First-principles data

| Crystal | Space group | System | Method | Density of states within about 0.4 eV of the Fermi level [states/eV per atom] |
|---|---|---|---|---|
| Sr3Pd | Cmcm | Ca substituting for Sr (14-fold site), 1 in 18 | optB88-vdW | 0.671 |